Task: estimate the PBEsol result for CrIr2 (space group Cmcm).
Answer: bulk modulus B 359 GPa

Q: What does PET-OMat-S (machine-learned potential) give for CuInAl (space group Ima2)?
A: The bulk modulus B is 74 GPa.